Computed values

r2SCAN molecular dynamics predicts that one impact of a neutral 6.8 eV Xe atom on bare Pt(111) slab (incident at 30° from the normal, on a line that passes 0.41 Å from Pt at the top and 0.81 Å from Pt 2.3 Å below the top, slab at 0 K, depths below the host's highest atom, negative above it) (remark: one trajectory, not a mean) has a kinetic energy (KE) of the bombarding particle after 129.6 fs of 1.42 eV, a kinetic energy (KE) of the bombarding particle after 171.6 fs of 1.99 eV, a kinetic energy (KE) of the bombarding particle after 207.6 fs of 2.06 eV, a kinetic energy (KE) of the bombarding particle after 243.6 fs of 2.03 eV and a kinetic energy (KE) of the bombarding particle after 279.6 fs of 2.00 eV.
r2SCAN molecular dynamics predicts that one impact of a neutral 25 eV Ar atom on (2×1)-reconstructed silicon (100) surface with one chlorine atom bonded to each dimer atom (incident along the normal, on a line that passes 1.91 Å from Si 1.2 Å below the top and 0.14 Å from Si 2.5 Å below the top, slab at 0 K, depths below the host's highest atom, negative above it) (remark: one trajectory, not a mean) has a kinetic energy (KE) of the bombarding particle after 37.3 fs of 23.59 eV, a kinetic energy (KE) of the bombarding particle after 43.4 fs of 21.18 eV, a kinetic energy (KE) of the bombarding particle after 57.3 fs of 5.46 eV, a kinetic energy (KE) of the bombarding particle after 103.3 fs of 0.11 eV, a kinetic energy (KE) of the bombarding particle after 269.2 fs of 0.34 eV and a kinetic energy (KE) of the bombarding particle after 389.2 fs of 0.17 eV.
r2SCAN molecular dynamics gives one impact of a neutral 25 eV Ar atom on chlorinated monoclinic HfO2(-111), with 2.3 terminal Cl and 6.9 bridging Cl per nm² (incident along the normal, aimed at a point 0.1 Å from the highest Hf atom, on a line that passes 0.10 Å from Hf at the top and 1.27 Å from O 1.5 Å below the top, slab at 0 K, depths below the host's highest atom, negative above it) (remark: one trajectory, not a mean) a kinetic energy (KE) of the bombarding particle after 1.2 fs of 25.03 eV, a kinetic energy (KE) of the bombarding particle after 7.1 fs of 24.96 eV, a kinetic energy (KE) of the bombarding particle after 13 fs of 24.39 eV, a kinetic energy (KE) of the bombarding particle after 19.1 fs of 22.25 eV, a kinetic energy (KE) of the bombarding particle after 25.6 fs of 17.69 eV and a kinetic energy (KE) of the bombarding particle after 35.2 fs of 1.41 eV.
r2SCAN molecular dynamics predicts that one impact of a neutral 8 eV He atom on bare W(100) slab (incident along the normal, on a line that passes 0.70 Å from W at the top and 1.57 Å from W 1.5 Å below the top, slab at 0 K, depths below the host's highest atom, negative above it) (remark: one trajectory, not a mean) has a kinetic energy (KE) of the bombarding particle after 0.7 fs of 7.97 eV, a kinetic energy (KE) of the bombarding particle after 4 fs of 7.91 eV, a kinetic energy (KE) of the bombarding particle after 7.3 fs of 7.74 eV, a kinetic energy (KE) of the bombarding particle after 10.7 fs of 6.70 eV, a kinetic energy (KE) of the bombarding particle after 13.8 fs of 2.02 eV and a kinetic energy (KE) of the bombarding particle after 15.9 fs of 3.90 eV.
r2SCAN molecular dynamics gives one impact of a neutral 5 eV Ar atom on C(0001) (graphite) (incident at 45° from the normal, on a line that passes 1.90 Å from C at the top and 1.47 Å from C at the top, slab at 0 K, depths below the host's highest atom, negative above it) (remark: the total energy wasn't well conserved; one trajectory, not a mean) a kinetic energy (KE) of the bombarding particle after 80.6 fs of 2.54 eV, a kinetic energy (KE) of the bombarding particle after 98.8 fs of 2.71 eV, a kinetic energy (KE) of the bombarding particle after 117 fs of 2.77 eV, a kinetic energy (KE) of the bombarding particle after 135.2 fs of 2.79 eV and a kinetic energy (KE) of the bombarding particle after 153.3 fs of 2.79 eV.